Calculated properties

Q: What does PBE0 give for a Ga-on-Ca substitution in Ca4ZnO5 (I4/m) (8.33% Ga)?
A: The calculated widest gap near the Fermi level is 2.197 eV, the calculated gap between filled and empty levels is 1.663 eV, the net spin moment of the cell is 0.997 μB and the largest spin moment on one atom is 0.343 μB.

Q: What does PBEsol give for the (1 0 0) facet of lutetium nickel borocarbide (I4/mmm) (3.4 Å film)?
A: The surface energy is 2.45 J/m².